Q: What does DFT-r2SCAN give for Cu3NiTi8S16 [R3m]?
A: The EFG Vzz (Ni) is 0.03 ×10²¹ V/m².

Q: What does r²SCAN+U give for rhombohedral gadolinium manganese vanadium oxide GdMn3V4O12 [R-3]?
A: The mass density is 5.78 g cm⁻³.

Q: What does DFT-r2SCAN give for tetragonal MgNi5Ga2 intermetallic [I4/mmm]?
A: The reflectance at a wavelength of 450 nm is 47 %, the reflectance at a wavelength of 550 nm is 54 %, the reflectance at a wavelength of 633 nm is 57 % and the reflectance at a wavelength of 650 nm is 58 %.

Task: estimate the DFT-r2SCAN result for MnCo3 [I4/mmm].
Answer: D(EF) 0.62 per eV per atom

Q: What does DFT-HSE06 give for rhombohedral BaNi(CO3)2 [R-3m]?
A: The largest magnitude of the magnetisation integrated over one Ni-centred atomic sphere is 1.75 μB.

Q: What does r²SCAN+U give for LaCrO3 [Pm-3m]?
A: The bulk-to-shear modulus ratio is 1.68, the longitudinal sound velocity vL is 7.30 km/s, the transverse speed of sound is 4.20 km/s, the average acoustic velocity is 4.67 km/s, the ΘD is 613 K and the minimum lattice contribution to the thermal conductivity is 1.7 W/(m·K).

Q: What does DFT-r2SCAN give for tetragonal FeRu3Ga2 intermetallic [P4/mmm] (remark: metallic, and in good metals electrons carry most of the heat)?
A: The bulk-to-shear modulus ratio is 2.09, the longitudinal sound velocity vL is 6.02 km/s, the transverse speed of sound is 3.25 km/s, the average acoustic velocity is 3.63 km/s, the ΘD is 457 K and the minimum lattice contribution to the thermal conductivity is 1.2 W/(m·K).

Q: What does DFT-HSE06 give for orthorhombic ordered TiI0.5Br1.5 [Pmn2_1]?
A: The calculated minimum direct band gap is 2.64 eV and the calculated band gap with SOC is 2.54 eV.

Q: What does DFT-r2SCAN give for rhombohedral La5Co19 intermetallic [R-3m]?
A: The E_form is 0.06 eV/atom.

Task: estimate the r²SCAN+rVV10 result for TlCeSiS4 [P-1].
Answer: effective electron mass m*e (∥ [1−10]) 37 m_e

Q: What does DFT-r2SCAN give for orthorhombic Y7SiSe5 [Cmcm]?
A: The Y 4d projected DOS at the Fermi level (states/eV per Y atom) is 0.76, the Si 3p projected DOS at the Fermi level (states/eV per Si atom) is 0.073 and the Se 4p projected DOS at the Fermi level (states/eV per Se atom) is 0.061.

Q: What does DFT-r2SCAN give for hexagonal cerium aluminum vanadium sulfide Ce3AlVS7 [P6_3]?
A: The number of electrons in occupied 3p states per S atom is 4.7 and the centroid of the occupied S 3p PDOS (E_VBM = 0) is -3.33 eV.

Task: estimate the DFT-HSE06 result for apatite-type Ba5Os3O15Cl.
Answer: largest magnitude of the magnetisation integrated over one Os-centred atomic sphere 0.36 μB

Task: estimate the r²SCAN+rVV10 shifted to the HSE06 gap result for monoclinic Pd2N2F3 [C2/m].
Answer: zero-frequency electronic refractive index 3.23, ε∞ 10.4, birefringence in the long-wavelength limit 2.790, 589 nm birefringence 0.997, threshold energy for direct absorption of 1 per micrometer 0.86 eV and calculated excess of the optical onset over the energy gap 0.06 eV

Q: What does DFT-r2SCAN give for orthorhombic scandium gallium oxide Sc3GaO [Cmcm]?
A: The colour parameter L* is 72, the CIELAB a* is 0.00, the CIELAB b* is 1 and the CIELAB chroma C* is 1.

Task: estimate the DFT-r2SCAN result for tetragonal Mo2FeNi intermetallic [P4/mmm].
Answer: colour parameter L* 83, CIELAB a* 0.00, CIELAB b* 0.00 and CIELAB chroma C* 0.00

Q: What does DFT-r2SCAN give for orthorhombic Si [P222_1]?
A: The Bader volume averaged over Si sites is 20.7 Å^3.

Q: What does DFT-r2SCAN give for CaY2ZrN4 [P2/m]?
A: The shear modulus G is 132 GPa, the Young's modulus (Y) is 315 GPa, the Poisson's coefficient ν is 0.20, the mass density is 5.46 g cm⁻³, the modulus of hydrostatic compression is 174 GPa and the universal anisotropy index A^U is 0.01.

Task: estimate the DFT-r2SCAN result for tetragonal RhCu5Au4 intermetallic [P4/mmm].
Answer: density of states at the Fermi level with spin-orbit coupling 0.47 per eV per atom

Task: estimate the DFT-r2SCAN result for Sc2CuGe2 [C2/m].
Answer: minimum copper–germanium bond distance d_min 2.37 Å and minimum scandium–germanium bond distance d_min 2.77 Å

Task: estimate the r²SCAN with spin–orbit coupling result for orthorhombic C4H14F5N2Sc [Ibam].
Answer: electronic band gap at the r2SCAN+SOC level 7.25 eV

Q: What does r²SCAN+rVV10 give for orthorhombic Ge2O3(SO4) [Pmn2_1]?
A: The hole DOS effective mass is 21 m_e, the valence band effective density of states Nv at 300 K is 2.5e+21 per cm³ and the splitting of the top two valence bands is 0.00 eV.

Q: What does DFT-r2SCAN give for cubic Ba2Sr6Pt intermetallic [Fm-3m]?
A: The Ba 5d projected DOS at the Fermi level (states/eV per Ba atom) is 1.00, the Sr 4d projected DOS at the Fermi level (states/eV per Sr atom) is 0.52 and the Pt 5d projected DOS at the Fermi level (states/eV per Pt atom) is 0.026.

Task: estimate the DFT-r2SCAN result for Y3P2Se [P-3m1].
Answer: E_form -2.01 eV/atom